crystal; system; method; remark; core-level Hf 4f7/2 binding-energy shift (relative to the substrate's own line) [eV]; initial-state part of the Hf 4f7/2 shift (relative to the substrate's own line) [eV]; final-state (screening) part of the Hf 4f7/2 shift (relative to the substrate's own line) [eV]
bare, unpassivated (001) surface of the monoclinic polymorph of HfO2; "surface Hf atom (bonded to 5 O, and to As of the adsorbate; 0.9 Å below the adsorbate-free surface's top heavy atom) beside intact adsorbed AsH3, coverage 0.95 per nm²"; r²SCAN ΔSCF on r²SCAN+rVV10 geometries; "its lab check passed, but had no case like this; the surface is metastable, as it has a lower form; less sure for a transition metal in a compound"; -0.04; -0.11; 0.07